DFT results

[DFT (PBEsol)] CaAl₂C₂ in P3̄m1: elastic tensor component C13 = 49.13 GPa, elastic tensor component C33 = 244.4 GPa, elastic tensor component C44 = 108.9 GPa, ν (Hill average) = 0.165, longitudinal sound speed in the polycrystalline material = 9.572 km s⁻¹, polycrystalline shear wave velocity = 6.066 km s⁻¹
[DFT (PBEsol)] Pd₃FeAg₂ in P4/mmm (remark: doubtful: it relaxed to a cell whose proportions differ from the given one's by over 8%): elastic tensor component C13 = 143.7 GPa, elastic tensor component C33 = 209.6 GPa, elastic tensor component C44 = 80.88 GPa, largest local magnetic moment (spin contribution) = 3.094 Bohr magnetons, ν (Hill average) = 0.350, longitudinal sound speed in the polycrystalline material = 4.624 km s⁻¹
[rVV10] Mn₃MoS₈ in R3̄m (remark: doubtful): elastic tensor component C13 = 15.81 GPa, elastic tensor component C33 = 47.55 GPa, elastic tensor component C44 = 6.03 GPa, frequency of the highest optical mode at Γ in the computed cell = 352.3 cm⁻¹, largest local magnetic moment (spin contribution) = 2.537 Bohr magnetons, ν (Hill average) = 0.291
[DFT (PBEsol)] GaAl4N5 in R3m: elastic tensor component C13 = 83.22 GPa, elastic tensor component C33 = 431.1 GPa, elastic tensor component C44 = 99.92 GPa, ν (Hill average) = 0.256, Vickers hardness (empirical model) = 17.56 GPa, longitudinal sound speed in the polycrystalline material = 9.583 km s⁻¹
[DFT (PBEsol)] Sc₂ZrTiAu₈ in I4/mmm: elastic tensor component C13 = 113.5 GPa, elastic tensor component C33 = 279.0 GPa, elastic tensor component C44 = 65.13 GPa, largest local magnetic moment (spin contribution) = 0.358 Bohr magnetons, ν (Hill average) = 0.353, longitudinal sound speed in the polycrystalline material = 3.965 km s⁻¹
[BEEF-vdW] Bi₃O₄Br in P4/mmm: elastic tensor component C13 = 26.47 GPa, elastic tensor component C33 = 69.34 GPa, elastic tensor component C44 = 17.40 GPa, ν (Hill average) = 0.286, longitudinal sound speed in the polycrystalline material = 3.424 km s⁻¹, polycrystalline shear wave velocity = 1.875 km s⁻¹
[DFT (PBEsol)] CaSc₂SnO₆ in R3: elastic tensor component C13 = 100.0 GPa, elastic tensor component C33 = 216.5 GPa, elastic tensor component C44 = 71.10 GPa, ν (Hill average) = 0.305, longitudinal sound speed in the polycrystalline material = 7.370 km s⁻¹, polycrystalline shear wave velocity = 3.900 km s⁻¹
[SOGGA] AgRhS2 in R-3m: elastic tensor component C13 = 87.37 GPa, elastic tensor component C33 = 273.1 GPa, elastic tensor component C44 = 9.24 GPa, ν (Hill average) = 0.394
[DFT (PBEsol)] Ge₃C in R3m: elastic tensor component C13 = 52.99 GPa, elastic tensor component C33 = 224.8 GPa, elastic tensor component C44 = 53.30 GPa, ν (Hill average) = 0.268, Vickers hardness (empirical model) = 7.510 GPa, longitudinal sound speed in the polycrystalline material = 5.300 km s⁻¹
[DFT (PBEsol)] InAl₃As₂Sb₂ in R3m: elastic tensor component C13 = 31.91 GPa, elastic tensor component C33 = 110.8 GPa, elastic tensor component C44 = 26.67 GPa, ν (Hill average) = 0.277, Vickers hardness (empirical model) = 4.564 GPa, longitudinal sound speed in the polycrystalline material = 4.673 km s⁻¹
[PBEsol+D3(BJ)] LiLa₂CuO₂Se₂ in P4̄m2: elastic tensor component C13 = 60.65 GPa, elastic tensor component C33 = 100.8 GPa, elastic tensor component C44 = 57.25 GPa, ν (Hill average) = 0.252, longitudinal sound speed in the polycrystalline material = 4.899 km s⁻¹, polycrystalline shear wave velocity = 2.821 km s⁻¹
[r2SCAN meta-GGA] Ta₃Mn in P4/mmm: elastic tensor component C13 = 167.9 GPa, elastic tensor component C33 = 312.0 GPa, elastic tensor component C44 = 46.87 GPa, ν (Hill average) = 0.390, longitudinal sound speed in the polycrystalline material = 4.304 km s⁻¹, polycrystalline shear wave velocity = 1.829 km s⁻¹